Calculated properties

Crystal, Symmetry, Method, Result
CoMgSrF₆, No. 163, r2SCAN+U shifted to the HSE06 gap, long-wavelength index of refraction 1.43; ε_∞ 2.05; index of refraction at 589 nm 1.44; static electronic birefringence 0.008; birefringence (λ = 589 nm) 0.009; Abbe's number 93
UPbBa₃S₆, No. 167, r2SCAN+rVV10 shifted to the HSE06 gap, long-wavelength index of refraction 2.30; ε_∞ 5.27; index of refraction at 589 nm 2.40; static electronic birefringence 0.120; birefringence (λ = 589 nm) 0.136; direct absorption edge (α = 1 μm⁻¹) 2.57 eV
AlFeO₃, No. 148, r2SCAN+U shifted to the HSE06 gap, long-wavelength index of refraction 2.03; ε_∞ 4.11; index of refraction at 589 nm 2.09; static electronic birefringence 0.031; birefringence (λ = 589 nm) 0.034; Abbe's number 20
C₁₈H₁₆Cl₂, No. 2, r2SCAN+rVV10 shifted to the HSE06 gap, long-wavelength index of refraction 1.84; ε_∞ 3.37; index of refraction at 589 nm 1.90; static electronic birefringence 0.333; birefringence (λ = 589 nm) 0.409; Abbe's number 18